AlP (F-43m) with a substitutional tellurium concentration of 1.5×10²¹ cm⁻³ (6.25% of the phosphorus sublattice), periodic neutral impurities, r2SCAN lattice of the undoped host, spin-orbit coupling neglected by HSE06 on r²SCAN geometries (remark: this method missed its lab check) → calculated E_g(charged) − E_g(neutral) for the undoped host with as many extra electrons in jellium -0.074 eV, optical effective mass of the undoped host with the same number of electrons added in a jellium background 0.433 mₑ, unscreened plasma energy E_p of the undoped host with an equal conduction-electron density on a uniform positive background 2.20 eV